ZrPtAu (P-4m2), (001) surface; r2SCAN; surface formation energy 1.84 J m-2
Al2HfO5 (Pbam), (110) surface; r2SCAN; surface formation energy 1.55 J m-2